Simulation summary

rutile titanium dioxide in P4_2/mnm, no. 136, H_i center, total spin moment of 0 μB in the +1 charge state and 1 μB in the 0 charge state by HISS (remark: depends on the cell's size) => mass-weighted structural difference ΔQ = (Σ m_i ΔR_i²)^½ between charge states +1 and 0 1.82 amu^½ Å, maximum atomic displacement between charge states +1 and 0 0.12 angstrom